[DFT-LDA] Ti2MoSi in P42/mmc: density of electronic states g(E) within roughly 0.2 eV on either side of the Fermi level = 1.359 states/eV per atom
[r²SCAN+SOC] Sc2AlIn in Fm-3m: density of electronic states g(E) within roughly 0.2 eV on either side of the Fermi level = 0.463 states/eV per atom, Fermi velocity averaged over the Fermi surface = 2.909 10⁵ m/s
[hybrid DFT (HSE06)] IrZn6 in Fm-3m: density of electronic states g(E) within roughly 0.2 eV on either side of the Fermi level = 0.218 states/eV per atom
[r²SCAN+rVV10] SnSi3 in P-6m2, +0.5% strain applied along the [0001] axis: density of electronic states g(E) within roughly 0.2 eV on either side of the Fermi level = 0.099 states/eV per atom
[optB88-vdW] Pd2In3 in P-3m1, +1.2% strain applied along the [0001] axis: density of electronic states g(E) within roughly 0.2 eV on either side of the Fermi level = 0.326 states/eV per atom, axial stress under uniaxial loading (tensile positive) = 1.234 GPa
[LAK] Zr6GaSb in Pm-3: density of electronic states g(E) within roughly 0.2 eV on either side of the Fermi level = 1.200 states/eV per atom
[DFT-LDA] Sn3Ge2Pb in I-4m2: density of electronic states g(E) within roughly 0.2 eV on either side of the Fermi level = 0.147 states/eV per atom
[DFT (r2SCAN)] Hf2ZrNbN4 in P3m1: density of electronic states g(E) within roughly 0.2 eV on either side of the Fermi level = 0.342 states/eV per atom
[r²SCAN-L] MnPdNi2 in P4/mmm: density of electronic states g(E) within roughly 0.2 eV on either side of the Fermi level = 0.659 states/eV per atom, Fermi velocity averaged over the Fermi surface = 3.842 10⁵ m/s, spin polarization near the Fermi level = -33.89 %, maximum atom-resolved spin moment = 3.709 μ_B
[BEEF-vdW] ZnHfAs2 in R-3m: density of electronic states g(E) within roughly 0.2 eV on either side of the Fermi level = 0.308 states/eV per atom, Fermi velocity averaged over the Fermi surface = 5.600 10⁵ m/s
[BLYP] Zr4PdAu in I422: density of electronic states g(E) within roughly 0.2 eV on either side of the Fermi level = 1.172 states/eV per atom
[DFT (PBEsol)] L12 titanium trialuminide in Pm-3m, shear strain of +4.5% between the [110] and [001] directions: density of electronic states g(E) within roughly 0.2 eV on either side of the Fermi level = 0.592 states/eV per atom, Fermi velocity averaged over the Fermi surface = 5.080 10⁵ m/s, E_strained − E_unstrained = 8.191 meV per atom, stress in shear = 3.819 GPa
[DFT (PBEsol)] ScTiP2 in R-3m, at 20 GPa: density of electronic states g(E) within roughly 0.2 eV on either side of the Fermi level = 0.428 states/eV per atom, Fermi velocity averaged over the Fermi surface = 5.056 10⁵ m/s
[DFT (r2SCAN)] Mg2Y2LuIn in P-3m1, -0.75% equibiaxial strain in (0001): density of electronic states g(E) within roughly 0.2 eV on either side of the Fermi level = 0.713 states/eV per atom, E_strained − E_unstrained = 1.289 meV per atom, mean in-plane normal stress in the tension-positive convention = -1.084 GPa
[DFT (r2SCAN)] Pt3Si2 in R-3m, cell parameters taken from Co3Si2: density of electronic states g(E) within roughly 0.2 eV on either side of the Fermi level = 0.288 states/eV per atom
[DFT-LDA] La2PdZnAs2O2 in P-4m2, +1.6% strain applied along the [100] axis: density of electronic states g(E) within roughly 0.2 eV on either side of the Fermi level = 0.454 states/eV per atom
[MS2] 211 MAX phase Ti2AlC: density of electronic states g(E) within roughly 0.2 eV on either side of the Fermi level = 0.354 states/eV per atom
[hybrid DFT (HSE06)] NbTiCN in P2/m, on the lattice of VTiCN: density of electronic states g(E) within roughly 0.2 eV on either side of the Fermi level = 0.234 states/eV per atom
[r²SCAN+SOC] TiGaSi in Cmcm, +2.4% equibiaxial strain in (001): density of electronic states g(E) within roughly 0.2 eV on either side of the Fermi level = 0.483 states/eV per atom, E_strained − E_unstrained = 11.28 meV per atom, mean in-plane normal stress in the tension-positive convention = 4.964 GPa
[DFT-LDA] Sr2NiCuSb2 in P-6m2, -1.2% equibiaxial strain in (0001): density of electronic states g(E) within roughly 0.2 eV on either side of the Fermi level = 0.456 states/eV per atom, E_strained − E_unstrained = 4.259 meV per atom, mean in-plane normal stress in the tension-positive convention = -2.256 GPa
[optB86b-vdW] SiSTe in R-3m, +1.5% equibiaxial strain in (0001): density of electronic states g(E) within roughly 0.2 eV on either side of the Fermi level = 0.376 states/eV per atom, E_strained − E_unstrained = 5.144 meV per atom, mean in-plane normal stress in the tension-positive convention = 2.334 GPa
[DFT (r2SCAN)] Mo2NiGa in F-43m (remark: doubtful: a missing or small moment may come from starting with too little spin, or none): density of electronic states g(E) within roughly 0.2 eV on either side of the Fermi level = 0.881 states/eV per atom, Fermi velocity averaged over the Fermi surface = 2.853 10⁵ m/s
[DFT (r2SCAN)] Ti2PdAg in Fm-3m: density of electronic states g(E) within roughly 0.2 eV on either side of the Fermi level = 0.990 states/eV per atom, Fermi velocity averaged over the Fermi surface = 3.124 10⁵ m/s, spin polarization near the Fermi level = 32.61 %, maximum atom-resolved spin moment = 0.867 μ_B
[DFT (r2SCAN)] Sn2Ge4SiC in Fmm2, uniaxially strained by +2.4% along [001], zero transverse strain: density of electronic states g(E) within roughly 0.2 eV on either side of the Fermi level = 0.035 states/eV per atom, E_strained − E_unstrained = 5.075 meV per atom, axial stress under uniaxial loading (tensile positive) = 3.047 GPa